## O_i near the a-HfO2/a-In3GaZn2O8 interface, 1.0 Å into the amorphous HfO2 from interface 1, bonded to 1 In + 2 O at charge +2, bonded to 1 Hf + 1 In + 1 Zn at charge -2
HISS results
remark: one site in one model; the same calculation in HSE06 missed its lab check
transition level above valence band of amorphous In3GaZn2O8 (+1/0): 1.57 eV
transition level above valence band of amorphous In3GaZn2O8 (0/-2): 2.11 eV